- K2HfF6 (C2/c): DD-RSH-CAM with spin-orbit coupling calculated excess of the least direct gap over the band gap by DD-RSH-CAM 0.08 eV